Simulation summary

Formula; System; Method; Remark; Result
amorphous Al2O3; reaction Al-O + HBr → Al-Br + H-O of one molecule with one Al-O bond, at one 1.77 Å bond picked for a low transition state, with the attacked Al bonded to 4 O, and the leaving O to 3 Al at angles of 91° and 138° to the bond, in the product; r²SCAN+rVV10; "a learned potential made the glass; other bonds change too; the molecule falls apart with no barrier; the attacked bond doesn't fully break"; "separation between the Al under attack and the departing O 1.85 Å; distance between the attacked Al and the Br of the molecule 2.62 Å; d(Br_molecule–H_transferred) 2.39 Å; distance between the leaving O and the transferred H 0.98 Å"
amorphous SiO2 surface with an OH density of 4.1 nm⁻²; etch step (*O)2SiF(OH) + HCl(g) → (*O)SiClF(OH) + *OH (HCl breaking the Si-O back bond), at a site where one Si atom starts bonded to F at 1.59, O at 1.59, O at 1.61, O at 1.63 Å, 1.45 nm² cell; transition-state theory on HSE06-D3(BJ)//r²SCAN+rVV10; "r2SCAN+rVV10 missed its lab check on barriers; one patch of a glass that a learned potential made; one site of one small amorphous model; the reference surface relaxed to a lower form; the surface is metastable, as it has a lower form"; "log10 of the gas-surface reaction rate per open site in s⁻¹ at 1 Torr and 25 °C, gas phase as the initial state -14.5; log10 of the gas-surface reaction rate per open site in s⁻¹ at 1 Torr and 250 °C, gas phase as the initial state -7.4; log10 of the gas-surface reaction rate per open site in s⁻¹ at 1 Torr and 600 °C, gas phase as the initial state -3.5; lg(k/s⁻¹) at 25 °C, reactant already adsorbed -12.1; lg(k/s⁻¹) at 250 °C, reactant already adsorbed -1.7; lg(k/s⁻¹) at 600 °C, reactant already adsorbed 3.8"
the reaction SiCl3CH3* → SiCl2CH3* + Cl* on Cu(111); -; optB88-vdW//rev-vdW-DF2; not checked against measurements; reaction energy E_rxn, non-interacting separate adsorbates -0.41 eV
Y-doped InAs (F-43m, 6.25% of In sites substituted, 1.1×10²¹ cm⁻³); periodic array of neutral dopants, at the undoped r2SCAN+rVV10 lattice, no spin-orbit coupling; TASK on r²SCAN geometries; the same calculation in HSE06 missed its lab check; calculated Eg(doped) − Eg(undoped), taken between host-like band edges 0.355 eV